First-principles data

Q: What does optB88-vdW//rev-vdW-DF2 give for SiH₂I₂ adsorbed on Si-terminated PtSi(011) (axes b < a < c) precovered with 5.1 F per nm² (1.58 nm² surface supercell) (remark: the same calculation in rev-vdW-DF2 missed its lab check on clean surfaces; it may split as it lands; it binds differently on the clean surface)?
A: The change in adsorbate binding energy from the clean surface (positive = weakened, negative = strengthened) is 0.08 eV.